DFT results

When cubic PbO (Fm-3m, #225) is calculated with MS2 (remark: doubtful: it includes the strain energy of another functional's geometry), the total energy with respect to the Cmce structure is 148.3 meV/atom.
When orthorhombic SnO (Pmn2_1, #31) is calculated with LDA (remark: doubtful: it includes the strain energy of another functional's geometry), the total energy with respect to the Cmce structure is -37.84 meV/atom.
We ran PBEsol on alpha-quartz SiO2 (P3_221, #154) and found that its total energy with respect to the Cmce structure is -4.97 meV/atom.
We ran PET-OMat-S (machine-learned potential) on simple cubic Bi (Pm-3m) and found that its total energy with respect to the Cmce structure is -70.89 meV/atom.
We ran PET-MAD-S 1.6 (machine-learned potential) on ZrTe2 (P63/mmc) (remark: doubtful: it includes the strain energy of another functional's geometry) and found that its total energy with respect to the Cmce structure is 95.36 meV/atom.